With vdW-DF-cx, we obtain for PrPt (No. 62) a unit-cell edge length a of 7.302 Å, a cell length b of 4.587 Å and a c of 5.701 Å.